Simulation summary

Calculations on the reaction [C4H9O3P]H* + HfCl4 → [C4H9O3P]HfCl3* + HCl at a full inhibitor layer of butylphosphonic acid (bound by BuPO3H2 → PC4H10O3* + ½ H2; 5.2 per nm²), less one molecule per cell, on bare TaN(100), cubic phase, distorted (1.54 nm² cell) with rev-vdW-DF2//r²SCAN+rVV10 (remark: not checked against measurements; its electronic state is in doubt; the ideal slab's distortion is peculiar to this cell; the reference layer relaxed to a lower form) yield a reaction energy (from the separated reactants to the separated products) of 0.78 eV. Calculations on tetrakis(dimethylamido)hafnium adsorbed on a full inhibitor layer of 1-octanethiol (bound by OctSH → C8H17S* + ½ H2; 6.1 per nm²), less one molecule per cell, on clean W(110) (1.48 nm² cell, gas at 10 Pa) with transition-state theory on r²SCAN+rVV10 (remark: not checked against measurements; with estimated vibrations) yield a log10 of the equilibrium fractional coverage by the intact molecule, ignoring reactions (250 °C) of -10.6. With rev-vdW-DF2//r²SCAN+rVV10, we obtain for the reaction Ru(chd)(CO)3 → Ru(CO)3* + chd* (Ru(chd)(CO)3 = tricarbonyl(1,3-cyclohexadiene)ruthenium) at a full inhibitor layer of 3-hexyne (bound by hexyne → C6H9* + ½ H2; 2.7 per nm²), less one molecule per cell, on bare Cu(111) (1.48 nm² cell) (remark: not checked against measurements; the inhibitors move aside, over an unknown barrier; the top may be a constrained point on the way into the layer) a transition-state energy (relative to the separated reactants) of -0.16 eV and a shift of the transition-state energy by the inhibitor (inhibited less uninhibited surface, each at its best site) of 0.36 eV. With optB88-vdW//r²SCAN+rVV10, we obtain for the reaction NiCp2 → C10H9Ni* + H* (by C-H scission; NiCp2 = bis(cyclopentadienyl)nickel) at a full inhibitor layer of aniline (bound by aniline → C6H6N* + ½ H2; 1.9 per nm²), less one molecule per cell, on clean Ru(0001) (1.57 nm² cell) (remark: not checked against measurements) a reaction energy (from the separated reactants to the adsorbed products) of -3.27 eV. With transition-state theory on HSE06-D3(BJ)//r²SCAN+rVV10, we obtain for the reaction Si-H* + Ru(tmm)(CO)3 → Si-Ru(CO)3(tmm·H)* (Ru(tmm)(CO)3 = tricarbonyl(trimethylenemethane)ruthenium) on H-terminated 4H-SiC(0001) (one H per surface Si atom) (0.98 nm² cell, gas at 10 Pa) (remark: r2SCAN+rVV10 missed its lab check on sticking probabilities; on the hexagonally stacked one of this polytype's two terraces; the product can fall back, so it assumes a further step that takes 1 s; with estimated vibrations) a log10 of the net rate per site in s⁻¹, ignoring competing reactions (150 °C) of -18.7, a log10 of the net rate per site in s⁻¹, ignoring competing reactions (250 °C) of -15.2, a log10 of the net rate per site in s⁻¹, ignoring competing reactions (350 °C) of -12.8 and a log10 of the net rate per site in s⁻¹, ignoring competing reactions (450 °C) of -11.9. With transition-state theory on r²SCAN+rVV10, we obtain for SiH3(NSi2H6) adsorbed on a full inhibitor layer of butanethiol (bound by BuSH → C4H9S* + ½ H2; 5.6 per nm²), less one molecule per cell, on pristine TiN(100) (1.78 nm² cell, gas at 10 Pa) (remark: not checked against measurements; its electronic state is in doubt; the reference layer relaxed to a lower form; with estimated vibrations) a log10 of the equilibrium fractional coverage by the intact molecule, ignoring reactions (250 °C) of -9.2. With transition-state theory on r²SCAN+rVV10, we obtain for Mo(CO)6 adsorbed on a full inhibitor layer of octylphosphonic acid (bound by OctPO3H2 → OctPO3H2*; 4.5 per nm²) on amorphous Al$_2$O$_3$ film surface with an areal OH density of 7.2/nm² (1.11 nm² cell, gas at 10 Pa) (remark: not checked against measurements; one patch of a glass that a learned potential made; the reference layer relaxed to a lower form; the slab has a lower form; with estimated vibrations) a log10 of the equilibrium fractional coverage by the intact molecule, ignoring reactions (250 °C) of -8.3. With rev-vdW-DF2//r²SCAN+rVV10, we obtain for HfCl4 adsorbed on a full inhibitor layer of (dimethylamino)trimethylsilane (bound by SiMe3(NMe2) → SiC5H14N* + ½ H2; 1.9 per nm²) on clean Ir(111) (1.59 nm² cell) (remark: not checked against measurements; the inhibitors move aside, over an unknown barrier) a molecular adsorption energy (negative if bound) of -0.73 eV. Calculations on HfCl4 adsorbed on a full inhibitor layer of HCOOH (bound by HCOOH + OH* → CHO2* + H2O; 6.7 per nm²) on amorphous HfO$_2$ film surface with an areal OH density of 6.7/nm² (1.19 nm² cell) with transition-state theory on ωB97M-V//r²SCAN+rVV10 (remark: not checked against measurements; one patch of a glass that a learned potential made; with estimated vibrations) yield a Arrhenius activation energy of molecular desorption (250 °C) of 1.24 eV, a log10 of the rate constant of molecular desorption in s⁻¹ (150 °C) of 3.8, a log10 of the rate constant of molecular desorption in s⁻¹ (250 °C) of 6.6 and a log10 of the rate constant of molecular desorption in s⁻¹ (350 °C) of 8.5. Calculations on the reaction Mo(CO)6 → Mo(CO)5* + CO on hydroxylated wurtzite ZnO(0001), with 5.6 bridging OH per nm² (1.08 nm² cell, gas at 10 Pa) with transition-state theory on optB88-vdW//r²SCAN+rVV10 (remark: not checked against measurements; the polar slab has an unscreened field) yield a Arrhenius activation energy of desorption of the gaseous product (250 °C) of 0.20 eV and a log10 of the rate constant of desorption of the gaseous product in s⁻¹ (250 °C) of 12.9. Calculations on MoO2Cl2 adsorbed on Si$_{0.5}$Ge$_{0.5}$(100) carrying OH on the Si and H on the Ge of each dimer, alternately on either side of the row (1.22 nm² cell) with optB88-vdW//r²SCAN+rVV10 (remark: not checked against measurements; a lower, reacted state exists; one random arrangement of the alloy) yield a molecular adsorption energy (negative if bound) of -0.92 eV. With r²SCAN+rVV10, we obtain for the reaction O-H* + Hf(NMe2)4 → O-Hf(NMe2)3* + HNMe2 (Hf(NMe2)4 = tetrakis(dimethylamido)hafnium) at a full inhibitor layer of butylphosphonic acid (bound by BuPO3H2 + OH* → PC4H10O3* + H2O; 1.4 per nm²) on a-WO$_3$ with 4.1 OH/nm² (W native oxide model) (1.46 nm² cell) (remark: not checked against measurements; a higher saddle may lie on the way; an unconfirmed saddle; may be too low, as electrons probably enter the slab's coarsely sampled conduction band; one patch of a glass that a learned potential made) a transition-state energy (relative to the separated reactants) of -0.79 eV and a shift of the transition-state energy by the inhibitor (inhibited less uninhibited surface, each at its best site) of 0.61 eV. Calculations on the reaction C2H5O* + H2O → EtOH + OH* at a full inhibitor layer of ethanol (bound by EtOH + OH* → C2H5O* + H2O; 4.5 per nm²) on hydroxylated m-ZrO$_2$($\bar{1}$11) with 4.5 bridging OH/nm² (1.33 nm² cell) with r²SCAN+rVV10 yield a Bader charge of the reacting H atom at the transition state of 0.63 e. Calculations on the reaction RuCp2 → Ru(C5H5)* + C5H5* (opening one of the surface's Si-N bonds; RuCp2 = bis(cyclopentadienyl)ruthenium) on F/NH-terminated amorphous Si$_3$N$_4$ (4.3 F nm⁻², 4.3 NH nm⁻²) (1.16 nm² cell, gas at 10 Pa) with transition-state theory on r²SCAN+rVV10 (remark: this method missed its lab check on sticking probabilities; a higher saddle may lie on the way; crowded by its periodic images; its edge-sharing tetrahedra may be unusually reactive; one patch of a glass that a learned potential made; the saddle covers only part of the step; the slab has a lower form; with estimated vibrations) yield a log10 of the prefactor of the reaction from the adsorbed state in s⁻¹ (250 °C) of 12.9 and a log10 of the rate constant of the reaction from the adsorbed state in s⁻¹ (250 °C) of -14.9. With optB88-vdW//r²SCAN+rVV10, we obtain for the reaction Mo(CO)6 → Mo(CO)5* + CO* at a full inhibitor layer of butyltrihydroxysilane (bound by Si(nBu)(OH)3 → SiC4H11O3* + ½ H2; 5.2 per nm²), less one molecule per cell, on bare Mo(110) (1.54 nm² cell) (remark: not checked against measurements; from a constrained structure, not a true saddle; the reference layer relaxed to a lower form) a transition-state energy (relative to the separated reactants) of 4.02 eV, an activation barrier (from the adsorbed state) of 4.67 eV and a shift of the transition-state energy by the inhibitor (inhibited less uninhibited surface, each at its best site) of 8.34 eV. Calculations on the reaction Si-H* + Ru(PhEt)(Et-chd) → Si-Ru(Et-chd)(PhEt·H)* (Ru(PhEt)(Et-chd) = (1-ethyl-1,4-cyclohexadiene)(ethylbenzene)ruthenium) on (101)-oriented α-cristobalite SiO$_2$ with surface Si–H species at an areal density of 4.9 nm⁻² (1.63 nm² cell, gas at 10 Pa) with transition-state theory on optB88-vdW//r²SCAN+rVV10 (remark: r2SCAN+rVV10 missed its lab check on sticking probabilities; a lower path may exist; with estimated vibrations) yield a log10 of the rate constant of the reaction from the adsorbed state in s⁻¹ (250 °C) of -1.6.